Crystal	Space group	Functional	Remark	Sr₂HfZrO₆–Sr₂HfZrS₆ mixing energy (I4/m endmembers as reference) [meV per atom]
tetragonal Sr₂HfZrS₂O₄	I4/m	DFT (LDA)	doubtful: the cell and its end members may not have kept one structure	113.4